DFT results

crystal, system, theory, remark, "energy required to remove 2 F as free atoms, with the charge staying at +1 [eV]", "energy required to remove 2 F as free atoms, with the charge staying at 0 [eV]", binding energy (positive if bound) relative to 2 free F atoms (Fermi level at the VBM of β-Ga2O3) [eV], binding energy (positive if bound) relative to 2 free F atoms (Fermi level at mid-gap of β-Ga2O3) [eV], binding energy (positive if bound) relative to 2 free F atoms (Fermi level at the CBM of β-Ga2O3) [eV]
an O vacancy with added 2 F near the interface of amorphous SiO2 on β-Ga2O3(-201), 1.0 Å into the β-Ga2O3 from interface 1, hybrid DFT (HSE06), one site in one model; not checked against measurements, 8.29, 10.83, 4.36, 7.69, 10.83